Calculations on AgPt₄CoRu₂ (space group P4/mmm) with optB88-vdW yield an electronic DOS in a window of about ±0.2 eV centered on the Fermi energy of 1.201 states/eV per atom, a spin polarisation in the vicinity of the Fermi level of -12.00 % and a largest on-site spin moment of 1.885 μ_B.